Calculated properties

At the r²SCAN+rVV10 level, FrMnAs (space group #129) shows a Mn spin moment magnitude (with SOC) of 4.07 Bohr magnetons. At the r²SCAN+rVV10 level, Na2PaHfTe4 (space group #10) shows a Pa spin moment magnitude (with SOC) of 1.22 Bohr magnetons, a Hf spin moment magnitude (with SOC) of 0.36 Bohr magnetons and a net spin magnetisation including spin-orbit coupling of 2.28 μB per formula unit. At the r²SCAN level, FeCo2Pt6 (space group #69) shows a Fe spin moment magnitude (with SOC) of 3.42 Bohr magnetons, a Co spin moment magnitude (with SOC) of 2.19 Bohr magnetons, a Pt spin moment magnitude (with SOC) of 0.28 Bohr magnetons and a net spin magnetisation including spin-orbit coupling of 9.08 μB per formula unit. At the r²SCAN level, GdPt2Si2 (space group P4/nmm) shows a Gd spin moment magnitude (with SOC) of 7.06 Bohr magnetons.